methyl-terminated amorphous SiO$_{2}$ with residual OH (2.8 Si-CH$_{3}$ and 1.4 OH per nm²), a model of SiOCH, reaction O-H* + Ru(tmm)(CO)3 → O-Ru(CO)3(tmm·H)* (Ru(tmm)(CO)3 = tricarbonyl(trimethylenemethane)ruthenium) at a full inhibitor layer of bis(dimethylamino)dimethylsilane (bound by SiMe2(NMe2)2 + H* → SiC4H12N* + C2H7N; 0.7 per nm²), 1.45 nm² periodic slab, gas held at 10 Pa
functional: transition-state theory on rev-vdW-DF2//r2SCAN+rVV10
remark: not checked against measurements; one patch of a glass that a learned potential made; the slab may have a lower form; with estimated vibrations
log10[k(250 °C)/s⁻¹] for the adsorbed precursor state reacting: -4.7

a-HfO$_{2}$ (6.7 OH/nm²), reaction O-[C5H13O2Si]* + Hf(NMe2)4 → O-Hf(NMe2)3* + [C5H13O2Si]NMe2* (Hf(NMe2)4 = tetrakis(dimethylamido)hafnium) at a full inhibitor layer of trimethoxy(propyl)silane (bound by Si(nPr)(OMe)3 + H* → SiC5H13O2* + CH4O; 2.5 per nm²), less one molecule per cell,, 1.19 nm² periodic slab, gas held at 10 Pa
functional: transition-state theory on rev-vdW-DF2//r2SCAN+rVV10
remark: not checked against measurements; from a constrained structure, not a true saddle; one patch of a glass that a learned potential made; the true top may be higher; with estimated vibrations
log10[k(250 °C)/s⁻¹] for the adsorbed precursor state reacting: -8.1

bare TiN(100) slab, reaction [C2H5O]* + Ru(EtCp)(dmpd) → dmpd* + [C2H5O]Ru(EtCp) (Ru(EtCp)(dmpd) = (2,4-dimethylpentadienyl)(ethylcyclopentadienyl)ruthenium) at a full inhibitor layer of ethanol (bound by EtOH → C2H5O* + ½ H2; 6.7 per nm²), 1.78 nm² periodic slab, gas held at 10 Pa
functional: transition-state theory on optB88-vdW//r2SCAN+rVV10
remark: not checked against measurements; from a constrained structure, not a true saddle; its electronic state is in doubt; with estimated vibrations
log10[k(250 °C)/s⁻¹] for the adsorbed precursor state reacting: -48.5

amorphous Si$_{3}$N$_{4}$, surface groups: 4.3 NH$_{2}$/nm² + 4.3 NH/nm², reaction [C2H3O2]* + Hf(NEtMe)4 → NEtMe* + [C2H3O2]Hf(NEtMe)3 (Hf(NEtMe)4 = tetrakis(ethylmethylamido)hafnium) at a full inhibitor layer of acetic acid (bound by AcOH + NH2* → C2H3O2* + NH3; 4.3 per nm²), less one molecule per cell,, 1.16 nm² periodic slab, gas held at 10 Pa
functional: transition-state theory on ωB97M-V//r2SCAN+rVV10
remark: not checked against measurements; crowded by its periodic images; from a constrained structure, not a true saddle; its edge-sharing tetrahedra may be unusually reactive; one patch of a glass that a learned potential made; the slab has a lower form; with estimated vibrations
log10[k(250 °C)/s⁻¹] for the adsorbed precursor state reacting: -6.6

bare (110) face of tungsten, reaction Mo(CO)6 → Mo(CO)6* (between the inhibitors) at a full inhibitor layer of isopropanol (bound by iPrOH → C3H7O* + ½ H2; 4.0 per nm²), less one molecule per cell,, 1.48 nm² periodic slab, gas held at 10 Pa
functional: transition-state theory on rev-vdW-DF2//r2SCAN+rVV10
remark: not checked against measurements; from a constrained structure, not a true saddle; the inhibitors move aside, over an unknown barrier; the top may be a constrained point on the way into the layer; with estimated vibrations
log10[k(250 °C)/s⁻¹] for the adsorbed precursor state reacting: 4.6

bare (0001) face of ruthenium, reaction Ru(EtCp)(dmpd) → C14H19Ru* + H* (by C-H scission; Ru(EtCp)(dmpd) = (2,4-dimethylpentadienyl)(ethylcyclopentadienyl)ruthenium) at a full inhibitor layer of butylphosphonic acid (bound by BuPO3H2 → PC4H10O3* + ½ H2; 5.7 per nm²), 1.57 nm² periodic slab, gas held at 10 Pa
functional: transition-state theory on optB88-vdW//r2SCAN+rVV10
remark: not checked against measurements; a surface atom is drawn up, over an unknown barrier; from a constrained structure, not a true saddle; the reference layer relaxed to a lower form; with estimated vibrations
log10[k(250 °C)/s⁻¹] for the adsorbed precursor state reacting: -57.0

a-Al$_{2}$O$_{3}$ (7.2 OH/nm²), reaction O-[C3H9Si]* + HfCl4 → O-HfCl3* + [C3H9Si]Cl at a full inhibitor layer of (dimethylamino)trimethylsilane (bound by SiMe3(NMe2) + H* → SiC3H9* + C2H7N; 2.7 per nm²), 1.11 nm² periodic slab, gas held at 10 Pa
functional: transition-state theory on ωB97M-V//r2SCAN+rVV10
remark: not checked against measurements; one patch of a glass that a learned potential made; the slab has a lower form; with estimated vibrations
log10[k(250 °C)/s⁻¹] for the adsorbed precursor state reacting: 0.0

hydroxylated m-ZrO$_{2}$($\bar{1}$11) slab carrying 4.5 bridging OH per nm², reaction O-H* + MoO2Cl2 → O-MoOCl2(OH)*, 1.33 nm² periodic slab, gas held at 10 Pa
functional: transition-state theory on ωB97M-V//r2SCAN+rVV10
remark: r2SCAN+rVV10 missed its lab check on sticking probabilities; includes a rearrangement of the surface; with estimated vibrations
log10[k(250 °C)/s⁻¹] for the adsorbed precursor state reacting: -1.2